DFT results

When orthorhombic MnNiGe (+1.2% uniaxial strain along [010]) is calculated with PET-OMat-S (machine-learned potential), the cell volume per atom is 13 Å^3/atom.
We ran MACE-MPA-0 (machine-learned potential) on RbOs2S6 in Fd-3m and found that its cell volume per atom is 24 Å^3/atom.
When Ba2ZrSnO6 in P4/mmm is calculated with DFT-LDA, the cell volume per atom is 14 Å^3/atom.
We ran DFT (PBE) on LuOCl in P4/nmm and found that its cell volume per atom is 19 Å^3/atom.
We ran DFT (PBE) on Mg3CdZn2O6 in P3m1 (-2% biaxial strain in the (0001) plane) and found that its cell volume per atom is 13 Å^3/atom.
When ordered Cd0.75Zn0.25Te0.5Se0.5 in Pm (-2.25% biaxial strain in the (001) plane) is calculated with PBE+D4, the cell volume per atom is 30 Å^3/atom.
We ran DFT-LDA on Fe2PtMn9 in P4/mmm and found that its cell volume per atom is 10 Å^3/atom.
When ordered Ta0.5Nb0.5As in Imm2 is calculated with PET-OMat-S (machine-learned potential), the cell volume per atom is 18 Å^3/atom.